Calculated properties

crystal, space group, system, functional, result
Sr3Mg2P4, C2/m, +2% biaxial strain in the (100) plane, PET-OMat-S (machine-learned potential), E_strain 6.309 meV per atom; average of the two in-plane principal stresses (tension taken as positive) 1.965 GPa
C2N4O4Te3, C2/c, -2.4% uniaxial strain along [010], rVV10, E_strain 1.996 meV per atom; uniaxial stress σ (positive in tension) -1.583 GPa